First-principles data

Calculations on a nearest-neighbor F_O–Zn_Al pair in sapphire (aluminum(III) oxide) (charge -1, spin 1/2, about C1 symmetry) with HSE (remark: this charge is never the stable one) yield a net unpaired spin on all aluminum atoms combined of 0.27 electrons, a net unpaired spin on all fluorine atoms combined of 0.15 electrons, a net unpaired spin on all oxygen atoms combined of 0.35 electrons and a net unpaired spin on all zinc atoms combined of 0.22 electrons.
Calculations on a nearest-neighbor Ti_Al–Y_Al pair in aluminium nitride (AlN) (charge 0, spin 1/2, about Cs symmetry) with HSE yield a net unpaired spin on all aluminum atoms combined of 0.05 electrons, a net unpaired spin on all nitrogen atoms combined of 0.10 electrons, a net unpaired spin on all titanium atoms combined of 0.83 electrons and a net unpaired spin on all yttrium atoms combined of 0.02 electrons.